[r²SCAN (our DFT code, on a learned potential's structure)] GB in Ru with boundary plane (11-24): specific grain boundary resistance = 0.685 fΩ m²
[r²SCAN (CP2K, on a learned potential's structure, transmission mesh ang: 130)] Σ = 7 (123) boundary in Mo with C inserted into interstice 1: specific grain boundary resistance = 0.848 fΩ m²
[LDA (SIESTA, on a learned potential's structure, single-ζ, mesh ang: 28, transmission mesh ang: 130)] Σ13(510) W grain boundary co-doped with C in interstitial position 1 and Si on the open W site: specific grain boundary resistance = 1.206 fΩ m²
[LDA (SIESTA, on a learned potential's structure, single-ζ)] Σ = 5 (210) CSL boundary in Cu containing one tight-site vacancy per 2-fold cell: specific grain boundary resistance = 0.178 fΩ m²
[r²SCAN (CP2K, on a learned potential's structure, mesh ang: 28, transmission mesh ang: 130)] a Σ7(123) grain boundary in Mo with S in hole 1: specific grain boundary resistance = 0.988 fΩ m²
[LDA (CP2K, on a learned potential's structure)] Σ3(112) GB of W with H_i at site 1 and N_i at site 3: specific grain boundary resistance = 1.742 fΩ m²
[r²SCAN (our DFT code, on a learned potential's structure, mesh ang: 28, transmission mesh ang: 130)] second configuration of the (31-40) grain boundary in ruthenium with carbon substituted at the open site: specific grain boundary resistance = 1.010 fΩ m²
[r²SCAN (our DFT code, on a learned potential's structure)] a Σ13(320) grain boundary in Cu with S for its roomy atom: specific grain boundary resistance = 0.726 fΩ m²
[r²SCAN (our DFT code, on a learned potential's structure, transmission mesh ang: 130)] Σ13(134) Mo GB with V_Mo (loose site, 2× cell): specific grain boundary resistance = 0.915 fΩ m²
[r²SCAN (our DFT code, on a learned potential's structure, transmission mesh ang: 130)] Σ9(221) Mo GB + O_Mo (loose site): specific grain boundary resistance = 1.106 fΩ m²
[r²SCAN (CP2K, on a learned potential's structure, transmission mesh ang: 130)] a Σ3(111) grain boundary in Cu with C in hole 3, in a 2-fold cell: specific grain boundary resistance = 0.612 fΩ m²
[r²SCAN (our DFT code, on a learned potential's structure, cutoff ev: 500, mesh ang: 28, transmission mesh ang: 130)] Ru (10-12) GB whose interstitial sites 1 and 3 are occupied by S and O solutes respectively: specific grain boundary resistance = 0.918 fΩ m²